Calculated properties

At the DFT-PBEsol level, N substituting for O (next to 2 Ge and 1 Si) in GeSiO4 in Cmmm (1 in 16) shows a lattice constant a of 6.083 Å, a lattice constant b of 6.156 Å, a lattice constant c of 2.788 Å, a mean distance from the doped site to its 3 nearest neighbours of 1.856 Å and a change in volume per atom of 0.977 %.

According to DFT-PBE, W$_4$Cr in #166 has a lattice constant a of 4.431 Å, a lattice constant c of 13.55 Å, a density of 17.03 g/cm³, a mean distance to the nearest neighbour of 2.699 Å and a shortest distance between two atoms of 2.699 Å.

At the HSE06@PBE level, a 2D sheet of Al$_8$Te$_4$SeS$_3$ (remark: doubtful) shows an ionization potential of 5.44 eV.

According to DFT-PBE, FePCl in Pmn21 (remark: doubtful) has a mean electronic relative permittivity of 20.34 and a long-wavelength refractive index (mean over directions) of 4.510.

At the DFT-PBEsol level, TiW in #221 (remark: doubtful) shows an energy of mixing from W and Ti in the Im-3m structure of 23.14 meV/atom.

At the DFT-r2SCAN level, a (11$\bar{2}$0) surface slab of molybdenum monocarbide (about 7 Å thick, with germanium in place of the outermost carbon) shows a density of states within about 0.2 eV of the Fermi level of 0.608 states/eV per atom.

At the MACE-MPA-0 (machine-learned potential) level, the (010) surface of Ga$_2$AlAs$_3$ in #44 (slab thickness = 18.3 Å) shows a surface energy of 0.55 J/m².

According to DFT (LDA), NiAs-type scandium monotelluride (ε$_{biaxial}$ = +1%, strain plane (0001)) has a density of states within about 0.4 eV of the Fermi level of 0.759 states/eV per atom.

At the DFT-PBE level, Cu2Ga2SeS3 in I4/mmm shows a density of states within about 0.4 eV of the Fermi level of 0.377 states/eV per atom.

At the DFT-r2SCAN level, the (110) surface of MnPd$_2$Li in #225 (slab thickness = 6.4 Å) shows a spin polarisation near the Fermi level of 9.78 % and a largest spin moment on one atom of 4.176 μB.

According to DFT-PBEsol, the point defect $\mathrm{Cd_{Tl}}$ in a sheet of TlGeF$_3$ (1 of 4 replaced) has a lattice constant a of 4.611 Å, a lattice constant b of 5.836 Å, a height between the outermost atoms of 5.275 Å, a mean distance from the doped site to its 8 nearest neighbours of 2.848 Å and a change in area per atom of -1.771 %.

According to DFT-PBEsol, MgZnTeSe in #160 has a volume of 27.3 Å³ per atom.

According to DFT (LDA), rock-salt TiN in Fm-3m has a formation energy of -2.43 eV per atom. As measured, it has a formation enthalpy of -336.4 kJ/mol (cubic, 298 K).

According to DFT-HSE06, a 2D sheet of InAlSe$_2$ (remark: doubtful) has an electron affinity of 4.13 eV.

At the DFT (LDA) level, the (100) surface of GeSi$_2$ in #12 (H-terminated 17.5 Å slab) shows a calculated smallest direct gap of 0.748 eV.

At the DFT-PBE level, the (10$\bar{1}$0) surface of CsRbCl$_2$ in #164 (slab thickness = 16.0 Å) shows an ionization potential of 6.25 eV.

According to WC, MgCdSn$_2$O$_6$ in #146 has a hole mass (harmonic mean over directions) of 2.215 m_e.

At the MACE-MPA-0 (machine-learned potential) level, the (10$\bar{1}$0) surface of Pb$_6$S$_5$Se in #164 (slab thickness = 7.3 Å) shows a surface energy of 0.29 J/m².

According to BLYP, the (110) surface of anatase hafnium oxide in #141 (slab thickness = 4.2 Å) has an ionization potential of 4.93 eV.

According to MACE-MPA-0 (machine-learned potential), Hf$_2$ZrSnO$_8$ in #71 has a bulk modulus of 196 GPa.

At the DFT-PBEsol level, the (10$\bar{1}$0) surface of PbCa$_2$F$_6$ in #164 (slab thickness = 13.7 Å) shows a calculated band gap of 4.73 eV.

According to RPBE, a neutral O vacancy (site 4 of 6) in Hf3ZrO8 in Amm2 (24-atom cell, from the pure elements) (remark: doubtful: it includes the strain energy of another functional's geometry) has a formation energy of 5.73 eV.

According to DFT-PBEsol, the point defect $\mathrm{C_{N}}$ (site 3 of 8) in YAl$_3$N$_4$ in #8 (C doping level: 12.5%) has a net spin moment of the cell of 1 μB and a largest spin moment on one atom of 0.421 μB.

At the DFT-r2SCAN level, the (100) surface of MgPb in #51 (slab thickness = 8.0 Å) (remark: doubtful) shows a density of states within about 0.2 eV of the Fermi level of 0.599 states/eV per atom.

At the r²SCAN+SOC level, the (11$\bar{2}$0) surface of WMo$_2$C$_3$ in #187 (slab thickness = 5.8 Å) shows a density of states within about 0.2 eV of the Fermi level of 0.514 states/eV per atom.

According to DFT-PBE, the point defect $\mathrm{v_{In}}^{0}$ (site 1 of 3) in ScIn$_3$O$_6$ in #146 (30-atom simulation cell) has a mean outward shift of the defect site's first shell of neighbours of 0.249 Å and a largest shift of a host atom of 0.319 Å.

According to PBE+D3, the (11$\bar{2}$0) surface of In$_3$As$_2$Sb in #156 (slab thickness = 8.8 Å) has an ionization potential of 4.67 eV.

According to rigid-ion Morse (force field), Mg$_2$SnZrO$_6$ in #87 has a volume of 12.4 Å³ per atom.

At the DFT-PBE level, Fe8MoTiW2 in P3m1, No. 156 shows a density of states within about 0.4 eV of the Fermi level of 1.372 states/eV per atom.

At the DFT-HSE06 level, the (001) surface of CuTaS$_3$ in #62 (slab thickness = 5.8 Å) shows an electron affinity of 4.80 eV.

At the HSE06@PBE level, the (11$\bar{2}$0) surface of CaFCl in #194 (slab thickness = 3.9 Å) shows an electron affinity of 1.94 eV.

At the DFT (LDA) level, the (100) surface of CoNi$_2$Si$_6$ in #71 (slab thickness = 7.6 Å) shows a surface energy of 1.76 J/m².